DFT results

Compound; Space group; System; Functional; Result
K₂TeBr₄I₂; C2/m; -3% isotropic strain within the (010) plane; HSE06 hybrid DFT; "largest Te–ligand distance in the first coordination shell 2.922 Å; out-of-plane strain ε⊥ for the (010) orientation 2.795 %"
Tl₂LaAcTe₃Se; C2/m; -1% isotropic strain within the (001) plane; HSE06 hybrid DFT; "largest Te–ligand distance in the first coordination shell 3.499 Å; out-of-plane strain ε⊥ for the (001) orientation 0.903 %"
Cu4Ge2TeSSe4; Cm; -2% biaxial strain in the (010) plane; HSE06 hybrid DFT; "largest Te–ligand distance in the first coordination shell 2.617 Å; out-of-plane strain ε⊥ for the (010) orientation 1.631 %"
Hg3Zn3Se4Te2; Cm; -0.8% biaxial strain in the (100) plane; HSE06 hybrid DFT; "largest Te–ligand distance in the first coordination shell 2.783 Å; out-of-plane strain ε⊥ for the (100) orientation 0.800 %"
PbSn2ZnTe4; Pmm2; at 1 GPa; r2SCAN meta-GGA; "largest Te–ligand distance in the first coordination shell 3.367 Å; volume strain εV -3.381 %"
Ga₃Al₃S₆TeSe₂; Cm; +3% isotropic strain within the (001) plane; HSE06 hybrid DFT; "largest Te–ligand distance in the first coordination shell 2.531 Å; out-of-plane strain ε⊥ for the (001) orientation -1.961 %"
TaZr₂S₅Te; Cm; -1% isotropic strain within the (001) plane; r²SCAN+D3(BJ); "largest Te–ligand distance in the first coordination shell 2.892 Å; out-of-plane strain ε⊥ for the (001) orientation 0.595 %"
La2YBiTe2; Imm2; -1.2% uniaxial strain along [001]; r2SCAN meta-GGA; "largest Te–ligand distance in the first coordination shell 3.274 Å; mean lateral strain ε_lat 0.430 %"
Ir₃Se₂Te₄; C2/m; +0.75% uniaxial deformation along [100]; r2SCAN meta-GGA; "largest Te–ligand distance in the first coordination shell 2.872 Å; mean lateral strain ε_lat -0.239 %"
YMg₃Te₄; Cmmm; +3% isotropic strain within the (001) plane; r2SCAN meta-GGA; "largest Te–ligand distance in the first coordination shell 3.152 Å; out-of-plane strain ε⊥ for the (001) orientation -1.809 %"
Cu2HgSiS2TeSe; P1; -1.5% biaxial strain in the (001) plane; HSE06 hybrid DFT; "largest Te–ligand distance in the first coordination shell 2.731 Å; out-of-plane strain ε⊥ for the (001) orientation 1.765 %"
MnP-type zirconium monotelluride; -; -; r2SCAN meta-GGA; largest Te–ligand distance in the first coordination shell 3.095 Å
C₁₄H₄Te₁₂; P1̄; -; HSE06+D3; largest Te–ligand distance in the first coordination shell 2.106 Å
La4GeAsTe2; P2/m; -1% biaxial strain in the (010) plane; r2SCAN meta-GGA; "largest Te–ligand distance in the first coordination shell 3.302 Å; out-of-plane strain ε⊥ for the (010) orientation 0.719 %"
ordered In₀.₇₅Ga₀.₂₅Te; Pmmm; -0.8% uniaxial deformation along [010]; r2SCAN meta-GGA; "largest Te–ligand distance in the first coordination shell 3.111 Å; mean lateral strain ε_lat 0.209 %"
Ta2Te3; C2/m; -1% biaxial strain in the (001) plane; r²SCAN+D3(BJ); "largest Te–ligand distance in the first coordination shell 2.884 Å; out-of-plane strain ε⊥ for the (001) orientation 0.235 %"
ordered Sn₀.₂Ge₀.₈Te; Cm; -2% uniaxial deformation along [100]; DFT (PBEsol); "largest Te–ligand distance in the first coordination shell 3.283 Å; mean lateral strain ε_lat 1.010 %"
ordered Mo₀.₇₅W₀.₂₅Te₂; Imm2; +1.5% isotropic strain within the (010) plane; r²SCAN+rVV10; "largest Te–ligand distance in the first coordination shell 2.738 Å; out-of-plane strain ε⊥ for the (010) orientation -0.780 %"
zirconium pentatelluride; Cmcm; -3% isotropic strain within the (001) plane; r²SCAN+D3(BJ); "largest Te–ligand distance in the first coordination shell 3.582 Å; out-of-plane strain ε⊥ for the (001) orientation 1.458 %"
Ge₃SeTe₂; Pmmn; -2.4% uniaxial deformation along [100]; r2SCAN meta-GGA; "largest Te–ligand distance in the first coordination shell 3.073 Å; mean lateral strain ε_lat 0.356 %"
BTe; Fmm2; -; r²SCAN+rVV10; largest Te–ligand distance in the first coordination shell 2.303 Å
Ag₅Te₂Se; C2/c; -2.4% isotropic strain within the (001) plane; r2SCAN meta-GGA; "largest Te–ligand distance in the first coordination shell 3.141 Å; out-of-plane strain ε⊥ for the (001) orientation 1.663 %"
Cu2Te; Cmcm; -1% biaxial strain in the (010) plane; r²SCAN+D3(BJ); "largest Te–ligand distance in the first coordination shell 2.542 Å; out-of-plane strain ε⊥ for the (010) orientation 1.091 %"
C12H8N2Te4; P-1; -; r²SCAN+D3(BJ); largest Te–ligand distance in the first coordination shell 2.064 Å